DFT results

* Rh7Pd (space group Fm-3m): OFR2 density of states within about 0.4 eV of the Fermi level 1.544 states/eV per atom
* ordered MoSSe0.75Te0.25 (space group P1), As dopant on a S site (site 1 of 4), 1 in every 8 substituted: DFT-LDA (remark: doubtful: it includes the strain energy of another functional's geometry) substitution energy 1.62 eV
* MoAs2 (space group C2/m), (010) surface, 4.9 Å film: DFT-LDA density of states within about 0.2 eV of the Fermi level 0.660 states/eV per atom
* NiCu3 (space group P-6m2), (11-20) surface, 7.5 Å film: DFT-LDA work function 4.43 eV
* ordered In0.4Ga0.4Al0.2N (space group C2): r2SCAN meta-GGA volume 12.7 Å³/atom
* Mo3ReS4Se4 (space group Imm2), W dopant on a Mo site (next to 4 S and 2 Se), 1 in every 6 substituted: MS0 (remark: doubtful: the average over energy may be far from the value at the Fermi level itself, and can even change the other way) density of states within about 0.4 eV of the Fermi level 0.230 states/eV per atom
* cubic spinel trigermanium tetranitride: DFT-LDA volume 10.0 Å³/atom
* CuInSn2 (space group P4/mmm): DFT (PBEsol) bulk modulus 55 GPa
* NaTl2CrCl6 (space group P-3m1), (11-20)-oriented surface, 13.8 Å thick: AM05 ionization energy 5.90 eV
* CsMnBr3 (caesium manganese bromide) (space group P63/mmc), (10-10)-oriented surface, 13.1 Å thick: HSE06 hybrid DFT (remark: not the ground state) electron affinity 1.91 eV
* In4Al2P3As3 (space group P3m1), Pb substituting for Al (site 1 of 2), 1 in 8: HSE06 hybrid DFT calculated gap between filled and empty levels 0.000 eV
* ScPdCuSn (space group F-43m): HSE06 hybrid DFT density of states within about 0.2 eV of the Fermi level 0.260 states/eV per atom, mean Fermi velocity 6.394 10⁵ m/s
* La6PAs5 (space group C2/m), (010)-oriented surface, 12.9 Å thick: HSE06 hybrid DFT calculated band gap 0.15 eV
* Ti3ZnAl2 (space group P4/mmm): r2SCAN-L density of states within about 0.4 eV of the Fermi level 0.900 states/eV per atom
* GdCu2Ge2 (space group I4/mmm), (100)-oriented surface, 6.0 Å thick: HSE03 work function 4.23 eV
* hcp elemental ruthenium, substitutional Mg impurity, 1 in every 36 substituted: BEEF-vdW (remark: doubtful: it includes the strain energy of another functional's geometry) substitution energy 0.70 eV